Simulation summary

1. gaseous MoCp, name: (cyclopentadienyl)molybdenum: binary-encounter-Bethe (BEB) theory on G0W0 levels//ωB97X-D3(BJ) (remark: not checked against measurements) electron-impact TICS at 8 eV 0.666 Å², electron-impact TICS at 10 eV 2.16 Å², electron-impact TICS at 12 eV 3.84 Å², electron-impact TICS at 15 eV 6.49 Å², electron-impact TICS at 20 eV 10.6 Å², electron-impact TICS at 30 eV 15.9 Å²
2. gaseous InH(NH3), name: amminehydridoindium: binary-encounter-Bethe (BEB) theory on G0W0 levels//ωB97X-D3(BJ) (remark: not checked against measurements) electron-impact TICS at 8 eV 0.392 Å², electron-impact TICS at 10 eV 1.25 Å², electron-impact TICS at 12 eV 2.12 Å², electron-impact TICS at 15 eV 3.36 Å², electron-impact TICS at 20 eV 5.02 Å², electron-impact TICS at 30 eV 7.25 Å²
3. gaseous SiCpMe2, name: (cyclopentadienyl)dimethylsilicon: binary-encounter-Bethe (BEB) theory on G0W0 levels//ωB97X-D3(BJ) (remark: not checked against measurements) electron-impact TICS at 8 eV 0.0977 Å², electron-impact TICS at 10 eV 0.806 Å², electron-impact TICS at 12 eV 1.91 Å², electron-impact TICS at 15 eV 4.44 Å², electron-impact TICS at 20 eV 9.58 Å², electron-impact TICS at 30 eV 16.7 Å²
4. gaseous Re(OH)2, name: dihydroxorhenium: binary-encounter-Bethe (BEB) theory on G0W0 levels//ωB97X-D3(BJ) (remark: not checked against measurements; a ground state's spin is unsure) electron-impact TICS at 8 eV 0.0825 Å², electron-impact TICS at 10 eV 0.543 Å², electron-impact TICS at 12 eV 1.30 Å², electron-impact TICS at 15 eV 2.70 Å², electron-impact TICS at 20 eV 4.91 Å², electron-impact TICS at 30 eV 7.76 Å²
5. gaseous InMe(PH3), name: methyl(phosphine)indium: binary-encounter-Bethe (BEB) theory on G0W0 levels//ωB97X-D3(BJ) (remark: not checked against measurements) electron-impact TICS at 8 eV 0.297 Å², electron-impact TICS at 10 eV 1.00 Å², electron-impact TICS at 12 eV 1.90 Å², electron-impact TICS at 15 eV 3.75 Å², electron-impact TICS at 20 eV 6.87 Å², electron-impact TICS at 30 eV 10.8 Å²
6. gaseous TiCp(OMe)2, name: (cyclopentadienyl)dimethoxotitanium: binary-encounter-Bethe (BEB) theory on G0W0 levels//ωB97X-D3(BJ) (remark: not checked against measurements) electron-impact TICS at 8 eV 0.0874 Å², electron-impact TICS at 10 eV 0.522 Å², electron-impact TICS at 12 eV 1.87 Å², electron-impact TICS at 15 eV 4.35 Å², electron-impact TICS at 20 eV 9.79 Å², electron-impact TICS at 30 eV 17.7 Å²
7. gaseous In(PH3), name: (phosphine)indium: binary-encounter-Bethe (BEB) theory on G0W0 levels//ωB97X-D3(BJ) (remark: not checked against measurements) electron-impact TICS at 8 eV 1.55 Å², electron-impact TICS at 10 eV 2.51 Å², electron-impact TICS at 12 eV 3.49 Å², electron-impact TICS at 15 eV 4.96 Å², electron-impact TICS at 20 eV 7.15 Å², electron-impact TICS at 30 eV 9.65 Å²
8. gaseous SiMe3(NiPr2), name: (diisopropylamino)trimethylsilane: binary-encounter-Bethe (BEB) theory on G0W0 levels//ωB97X-D3(BJ) (remark: not checked against measurements) electron-impact TICS at 8 eV 0.00262 Å², electron-impact TICS at 10 eV 0.360 Å², electron-impact TICS at 12 eV 1.12 Å², electron-impact TICS at 15 eV 4.35 Å², electron-impact TICS at 20 eV 12.2 Å², electron-impact TICS at 30 eV 23.3 Å²
9. gaseous V(NMe2)2, name: bis(dimethylamido)vanadium: binary-encounter-Bethe (BEB) theory on G0W0 levels//ωB97X-D3(BJ) (remark: not checked against measurements) electron-impact TICS at 8 eV 0.240 Å², electron-impact TICS at 10 eV 1.29 Å², electron-impact TICS at 12 eV 2.50 Å², electron-impact TICS at 15 eV 4.71 Å², electron-impact TICS at 20 eV 9.50 Å², electron-impact TICS at 30 eV 16.2 Å²
10. gaseous Sr(allyl), name: (allyl)strontium: binary-encounter-Bethe (BEB) theory on G0W0 levels//ωB97X-D3(BJ) (remark: not checked against measurements) electron-impact TICS at 8 eV 2.39 Å², electron-impact TICS at 10 eV 4.03 Å², electron-impact TICS at 12 eV 5.32 Å², electron-impact TICS at 15 eV 7.20 Å², electron-impact TICS at 20 eV 9.81 Å², electron-impact TICS at 30 eV 12.7 Å²
11. gaseous Ni(C2H4)(CO)2, name: dicarbonyl(ethylene)nickel: binary-encounter-Bethe (BEB) theory on Hartree-Fock orbitals with an ωB97M-V threshold (remark: not checked against measurements; its ionization threshold is unsure) electron-impact TICS at 8 eV 0.00531 Å², electron-impact TICS at 10 eV 0.221 Å², electron-impact TICS at 12 eV 0.616 Å², electron-impact TICS at 15 eV 1.42 Å²
12. gaseous FeMe, name: methyliron: binary-encounter-Bethe (BEB) theory on G0W0 levels//ωB97X-D3(BJ) (remark: not checked against measurements) electron-impact TICS at 8 eV 0.158 Å², electron-impact TICS at 10 eV 0.540 Å², electron-impact TICS at 12 eV 1.12 Å², electron-impact TICS at 15 eV 2.14 Å², electron-impact TICS at 20 eV 3.80 Å², electron-impact TICS at 30 eV 5.97 Å²
13. gaseous Ru(NH2), name: amidoruthenium: binary-encounter-Bethe (BEB) theory on Hartree-Fock orbitals with an ωB97M-V threshold (remark: not checked against measurements) electron-impact TICS at 8 eV 0.116 Å²
14. gaseous Rh(acac)(C2H4)2, name: (acetylacetonato)bis(ethylene)rhodium: binary-encounter-Bethe (BEB) theory on Hartree-Fock orbitals with an ωB97M-V threshold (remark: not checked against measurements) electron-impact TICS at 8 eV 0.0929 Å²
15. gaseous GaMe(vinyl), name: methyl(vinyl)gallium: binary-encounter-Bethe (BEB) theory on G0W0 levels//ωB97X-D3(BJ) (remark: not checked against measurements) electron-impact TICS at 8 eV 0.119 Å², electron-impact TICS at 10 eV 0.455 Å², electron-impact TICS at 12 eV 1.19 Å², electron-impact TICS at 15 eV 2.56 Å², electron-impact TICS at 20 eV 5.26 Å², electron-impact TICS at 30 eV 8.89 Å²
16. gaseous InH2(PH3), name: dihydrido(phosphine)indium: binary-encounter-Bethe (BEB) theory on G0W0 levels//ωB97X-D3(BJ) (remark: not checked against measurements) electron-impact TICS at 8 eV 0.344 Å², electron-impact TICS at 10 eV 0.863 Å², electron-impact TICS at 12 eV 1.76 Å², electron-impact TICS at 15 eV 3.18 Å², electron-impact TICS at 20 eV 5.69 Å², electron-impact TICS at 30 eV 8.73 Å²
17. gaseous ZrF2(NH2), name: amidodifluorozirconium: binary-encounter-Bethe (BEB) theory on G0W0 levels//ωB97X-D3(BJ) (remark: not checked against measurements) electron-impact TICS at 8 eV 0.138 Å², electron-impact TICS at 10 eV 0.461 Å², electron-impact TICS at 12 eV 0.897 Å², electron-impact TICS at 15 eV 1.64 Å², electron-impact TICS at 20 eV 3.59 Å², electron-impact TICS at 30 eV 6.30 Å²
18. gaseous CoEt(CO)3, name: tricarbonyl(ethyl)cobalt: binary-encounter-Bethe (BEB) theory on G0W0 levels//ωB97X-D3(BJ) (remark: not checked against measurements) electron-impact TICS at 8 eV 0.0160 Å², electron-impact TICS at 10 eV 0.425 Å², electron-impact TICS at 12 eV 1.04 Å², electron-impact TICS at 15 eV 2.08 Å², electron-impact TICS at 20 eV 5.38 Å², electron-impact TICS at 30 eV 11.1 Å²
19. gaseous Co(CO)(NO)(thf), name: carbonyl(nitrosyl)(tetrahydrofuran)cobalt: binary-encounter-Bethe (BEB) theory on Hartree-Fock orbitals with an ωB97M-V threshold (remark: not checked against measurements; its ionization threshold is unsure; Hartree-Fock's electronic state differs from DFT's, so it's rougher; spin-contaminated) electron-impact TICS at 8 eV 0.194 Å², electron-impact TICS at 10 eV 0.529 Å², electron-impact TICS at 12 eV 0.986 Å², electron-impact TICS at 15 eV 1.93 Å², electron-impact TICS at 20 eV 4.90 Å², electron-impact TICS at 30 eV 10.6 Å²
20. gaseous Hf(vinyl)(NMe2)3, name: tris(dimethylamido)(vinyl)hafnium: binary-encounter-Bethe (BEB) theory on Hartree-Fock orbitals with an ωB97M-V threshold (remark: not checked against measurements) electron-impact TICS at 8 eV 0.0300 Å², electron-impact TICS at 10 eV 0.998 Å², electron-impact TICS at 12 eV 2.56 Å², electron-impact TICS at 15 eV 5.50 Å², electron-impact TICS at 20 eV 12.2 Å², electron-impact TICS at 30 eV 22.4 Å²
21. gaseous Pt(OH)(dmap), name: (1-dimethylamino-2-propoxo)(hydroxo)platinum: binary-encounter-Bethe (BEB) theory on G0W0 levels//ωB97X-D3(BJ) (remark: not checked against measurements) electron-impact TICS at 8 eV 0.0275 Å², electron-impact TICS at 10 eV 0.910 Å², electron-impact TICS at 12 eV 2.33 Å², electron-impact TICS at 15 eV 5.20 Å², electron-impact TICS at 20 eV 11.1 Å², electron-impact TICS at 30 eV 19.6 Å²
22. gaseous V(NMe2)3, name: tris(dimethylamido)vanadium: binary-encounter-Bethe (BEB) theory on G0W0 levels//ωB97X-D3(BJ) (remark: not checked against measurements) electron-impact TICS at 8 eV 0.145 Å², electron-impact TICS at 10 eV 1.33 Å², electron-impact TICS at 12 eV 2.76 Å², electron-impact TICS at 15 eV 5.75 Å², electron-impact TICS at 20 eV 12.6 Å², electron-impact TICS at 30 eV 22.2 Å²
23. gaseous BiO, name: bismuth monoxide: binary-encounter-Bethe (BEB) theory on G0W0 levels//ωB97X-D3(BJ) (remark: not checked against measurements) electron-impact TICS at 8 eV 0.0426 Å², electron-impact TICS at 10 eV 0.353 Å², electron-impact TICS at 12 eV 0.983 Å², electron-impact TICS at 15 eV 2.10 Å², electron-impact TICS at 20 eV 3.56 Å², electron-impact TICS at 30 eV 5.37 Å²
24. gaseous Bi(OMe), name: methoxobismuth: binary-encounter-Bethe (BEB) theory on G0W0 levels//ωB97X-D3(BJ) (remark: not checked against measurements) electron-impact TICS at 8 eV 0.0164 Å², electron-impact TICS at 10 eV 0.634 Å², electron-impact TICS at 12 eV 1.53 Å², electron-impact TICS at 15 eV 2.81 Å², electron-impact TICS at 20 eV 5.00 Å², electron-impact TICS at 30 eV 7.83 Å²